Formula & Space group & Case & Theory & Remark & WF [eV] \\
\hline
YRh2Ga2 (100) & No. 129 & 6.3 Å film & HSE06 & - & 4.19 \\
Ti2InS (11-20) & No. 160 & 6.7 Å film & r2SCAN & - & 4.07 \\
La2CoPtO6 & P21/c & (010) surface, 8.7 Å film & PBEsol & - & 4.80 \\
Sb2SSeTe & - & tin replacing antimony (Sn_Sb) (site 4 of 6) in a sheet, 1 in 18 & SCAN+rVV10 & doubtful: the cells may differ in a second way, such as a distortion that only some of them made, so their differences needn't come from the stated change & 5.33 \\